- Ge, (111) slab, 6.6 Å thick hydrogen-passivated film: LDA E_vac − E_VBM 4.19 eV
- wurtzite ZnS, (10-10) slab, 13.1-Å-thick slab: PBE+D3 E_vac − E_VBM 5.94 eV [lab value: ZnS (phase not stated): ionisation energy = 7.5 eV (photothreshold)]
- ordered Sn0.5Si0.5O2 (space group Cmmm), (010) slab, 13.0-Å-thick slab: RPBE E_vac − E_VBM 7.13 eV
- ordered In0.5Ga0.5N (space group I-42d), (110) slab, 5.1-Å-thick slab: HSE06@PBE E_vac − E_VBM 6.06 eV
- Ga2AlSbAs2 (space group Imm2), (100) slab, 8.3-Å-thick slab: PBEsol E_vac − E_VBM 4.81 eV
- trigonal Y2O2S, (11-20) slab, 7.5-Å-thick slab: HSE06@PBE E_vac − E_VBM 5.30 eV
- AlSb, (110) slab, 4.4-Å-thick slab: PBEsol E_vac − E_VBM 5.16 eV [lab value: ionisation energy = 5.22 eV (single crystal, (110) face, 2e+17 carriers per cm³, 300 K, p-type, photoemission threshold)]
- bridgmanite (MgSiO3) (space group Pnma), (100) surface, 9.9 Å film: PBE E_vac − E_VBM 6.44 eV
- anti-K2NiF4-type Ca4Bi2O, (100) slab, 9.4-Å-thick slab: PBEsol E_vac − E_VBM 3.06 eV
- B4 MgO, (10-10) slab, 5.7-Å-thick slab: r2SCAN E_vac − E_VBM 5.79 eV [lab value: MgO (Fm-3m): ionisation energy = 6.7 eV (MIES)]
- Ga2AlN3 (space group P3m1), (11-20) surface, 7.9 Å film: PBEsol E_vac − E_VBM 5.67 eV
- GeSiO4 (space group P21), (001) surface, 7.1 Å film: PBE E_vac − E_VBM 8.07 eV
- beta-ThCl4, (110) slab, 17.9-Å-thick slab: HSEsol E_vac − E_VBM 9.14 eV
- BiSb3Te6 (space group Cm), 2D sheet, 1 ML: PBE+D4 E_vac − E_VBM 4.91 eV
- trigonal LiNbO3, (11-20) slab, 5.1-Å-thick slab: PBE E_vac − E_VBM 6.40 eV
- Cd2ZnSSe2 (space group I-4m2), (100) slab, 8.4-Å-thick slab: PBE E_vac − E_VBM 5.74 eV